Simulation summary

When BeP2O4F4 [I4_122, no. 98] is calculated with HSE06 hybrid DFT, the calculated direct gap E_g^dir is 8.25 eV.